Calculated properties

According to r2SCAN, monoclinic Rb$_2$AgHg [#11] has a reflectance (450 nm) of 42 %, a reflectance (550 nm) of 36 %, a reflectance (633 nm) of 37 % and a reflectance (650 nm) of 35 %.
At the r²SCAN+rVV10 level, cubic NaAg$_3$ZrTe$_4$ [#215] shows an energy above hull of 45 meV/atom, a cohesive energy of 3.52 eV/atom, a density of 5.48 g/cm³ and a formation energy with spin-orbit coupling of -0.553 eV/atom.
At the r2SCAN level, orthorhombic YRuAl [#57] shows an interband ε2 (0.5 eV) of 52, an interband ε2 (0.75 eV) of 35, an interband ε2 (1 eV) of 34, an interband ε2 (1.25 eV) of 32, an interband ε2 (1.5 eV) of 26 and an interband ε2 (2 eV) of 19.
According to r²SCAN+U, MgFeAlO4 [Imma] has a distance to the next valence band of its spin of 0.01 eV.
According to r2SCAN, monoclinic Mg$_7$Zn$_2$Al$_2$ [#12] has a permittivity at 633 nm (ε1) of -34 and a permittivity at 633 nm (ε2) of 19.
According to r2SCAN, the 189Os Mössbauer spectrum of Ba2PdOsO6 [C2/m] has an isomer shift against a source of ¹⁸⁹Ir (Os) of -0.87 mm/s.
At the r2SCAN level, orthorhombic Ba$_4$Pt$_3$Ge [#25] shows a permittivity at 633 nm (ε1) of 5.8 and a permittivity at 633 nm (ε2) of 11.
At the r2SCAN level, RbNiIO6 [P312] shows a computed band gap of 1.76 eV.
At the r2SCAN level, orthorhombic Mg$_5$Au$_2$ [#72] shows a states at the Fermi level per eV per atom of its element (Au 5d) of 0.038.
According to HSE06, Au4Ge [Cmmm] has a computed band gap of 0.00 eV.
At the r2SCAN level, orthorhombic Ho$_3$Ir [#62] shows a bulk modulus of 67 GPa.
According to r2SCAN, monoclinic rubidium dihydrogen phosphite [#14] has a mean Bader charge (Rb) of 0.90 e, a mean Bader charge (H) of 0.03 e, a mean Bader charge (P) of 3.66 e and a mean Bader charge (O) of -1.54 e.
According to r2SCAN, trigonal La$_9$Co$_2$Sn$_3$ [#164] (remark: metallic, and in good metals electrons carry most of the heat) has a bulk over shear modulus of 1.80, a longitudinal sound speed of 3.30 km/s, a transverse sound speed of 1.87 km/s, a mean sound speed of 2.08 km/s, a Debye temperature of 198 K and a minimum lattice thermal conductivity of 0.40 W/(m K).
According to r²SCAN shifted to the HSE06 gap, rhombohedral Sr$_2$YbPaO$_6$ [#166] has an onset of direct absorption at 1 per μm of 4.85 eV, a computed onset above band gap of 0.18 eV, an onset of direct absorption at 10 per μm of 6.17 eV, a direct absorption at 589 nm of 0.00 per μm and an efficiency of an ideal solar cell 0.5 μm thick by direct absorption of 0.0 %.
At the r2SCAN level, triclinic Ba$_2$ZnSc(BO$_3$)$_3$ [#2] shows an electron density of states mass of 0.70 m_e, an effective density of conduction states at 300 K of 1.5e+19 per cm³, a distance to the next conduction band of 0.36 eV, a hole mass of 13 m_e, a hole density of states mass of 14 m_e and an effective density of valence states at 300 K of 1.3e+21 per cm³.
According to r2SCAN, rhombohedral Sc$_4$Co$_2$RuSn [#166] has a states at the Fermi level of 0.26 per eV per atom.
At the r2SCAN level, BaCa2MgCu [P4/mmm] shows a field gradient Vzz (Cu) of -4.88 ×10²¹ V/m², a field gradient's asymmetry (Cu) of 0.00, a quadrupole coupling size (Cu) of 26.0 MHz and a highest NQR line (Cu) of 13.0 MHz.
At the r²SCAN+rVV10 level, monoclinic Cs$_2$NaTl$_3$I$_6$ [#12] shows a nearest neighbours (Na–I) of 3.30 Å, a nearest neighbours (Tl–I) of 3.44 Å and a nearest neighbours (Cs–I) of 3.72 Å.
At the r²SCAN+rVV10 level, monoclinic Y$_6$Sn$_2$BiTe$_3$ [#12] shows a width of hyperbolic range of 0.00 eV and a mean interband ε2 from 800 to 2500 nm of 6.7.
At the r²SCAN+rVV10 level, monoclinic MnFeSb$_6$ [#12] shows a magnetic moment of 0.38 μB per atom.
At the r²SCAN+U shifted to the HSE06 gap level, NaBaUCl6 [P-31c] shows a refractive index at 589 nm (across c) of 1.71 and a refractive index at 589 nm (along c) of 1.70.
According to r2SCAN, Ta4Nb5Ru [P4/mmm] has a formation energy of -0.09 eV per atom.
According to r²SCAN+rVV10, AgTeS [P1] has an electrons per atom (filled shells, Ag 4d) of 9.9, a band centre from the valence band top (filled shells, Ag 4d) of -4.11 eV, an electrons per atom (filled shells, Te 5s) of 1.9, a band centre from the valence band top (filled shells, Te 5s) of -11.56 eV, an electrons per atom (filled shells, Te 5p) of 3.9 and a band centre from the valence band top (filled shells, Te 5p) of -3.67 eV.
At the r²SCAN+rVV10 level, Sr3Ga2Sb4 [C2/c] shows a distance to the next valence band of 0.52 eV.